zinc-blende ZnS (F-43m), K on Zn's site; HSE (remark: not checked against measurements); highest stable charge state: 1 e; lowest thermodynamically stable charge state: -1 e
hexagonal 2H-MoSe₂ (P63/mmc) with Mo sites 4.17% occupied by Ru (6.7×10²⁰ dopants/cm³), bulk vdW solid, neutral dopant array, undoped-host lattice parameters from r2SCAN+rVV10, site point group mm2, SOC off; TASK on r²SCAN+rVV10 geometries (remark: not checked against measurements; another form is close in energy, and other methods may prefer it); computed band center of the lowest impurity band in the band gap, measured from the valence band maximum: 0.49 eV; computed low-energy edge of the first impurity band in the forbidden gap, referenced to the valence band edge: 0.39 eV; computed upper edge of the lowest in-gap impurity band above the VBM: 0.54 eV; filling of the lowest impurity band in the gap: 100 %; Ru site-projected fraction of the lowest impurity band in the gap: 20 %; Ru neighbor projection of the lowest in-gap impurity band: 11 %
missing O atom near the interface of a HfO₂ film on Ge(001), 0.4 Å into the amorphous HfO2 from interface 1, the upper (001) face of Ge against HfO2, at a site bonded to 2 Ge + 1 Hf; HISS (remark: one site in one model; includes a wider rearrangement of the stack; the same calculation in HSE06 missed its lab check); effective Hubbard correlation energy U of the defect at charge -1: -0.62 eV
second transition state in the aqueous oxidation of the Si-Ge bond of Si(GeH3)2(OH)-GeH3 (a cluster model of SiGe) by peracetic acid with HF, 3 further explicit waters, etchant at 1 mol/L, its parts already together, multistep oxidation; at this point: Ge-O forms, Si-Ge breaks, O-O breaks and 2 H transfers; B3LYP-D4/C-PCM; Si–Ge_LG distance (LG: leaving group): 2.482 Å; imaginary frequency magnitude: 373 cm⁻¹
an O vacancy near the interface of SiO2 on the polar faces of 4H-SiC, 5.2 Å into the amorphous SiO2 from interface 1, the Si face, (0001), of 4H-SiC against SiO2, total charge +1, reaction: Si-H-Si → Si-Si + H on a nearby anion; r²SCAN + harmonic transition-state theory (remark: one path at one site in one model; the products have a lower arrangement; only H's modes are counted; no tunnelling; not checked against measurements); k_r,H/k_r,D at 125 °C: 4.6; k_r,H/k_r,D at 400 °C: 2.6
clean (111) surface of iridium, band of the C-H stretch of CH3 bonded to O (the highest in wavenumber of 3 such; one mode per cell) at the reacting site before the step OMe* + H* → MeOH (earlier: MeOH dissociates at a bond to H), slab model with a cell area of 1.0 nm²; rev-vdW-DF2 (remark: not checked against measurements); IR band intensity per simulation cell (electric field along the surface normal): 16 km/mol
bare wurtzite ZnO(10-10), ordered monolayer of the thiol C2H6S (R-SH → RS* + H*, R = ethyl, H* on a surface anion), 3.98 molecules per nm², 2 per cell; optB88-vdW on rev-vdW-DF2 geometries (remark: this kind of calculation missed its lab check; such changes were mostly too negative); Φ_coated − Φ_uncoated (step in E_vac at zero band bending): -0.67 eV
monoclinic ZrO₂, C–Ti complex (C_O–Ti_Zr), charge +1, spin 1/2, on the O site with 3 Zr at a mean 2.09 Å, about C1 symmetry, nucleus: Zr with 7 O at 2.03 to 2.38 Å, 3.16 Å from the atom with the most spin; HSE (remark: not checked against measurements; this charge is never the stable one); quadrupolar coupling constant of ⁹¹Zr: -42.3 MHz; electric field gradient asymmetry parameter: 0.42